Calculated properties

## Fe3CoNi6 (P21/m)
HSE06 results
net magnetic moment μ: 1.57 μB/atom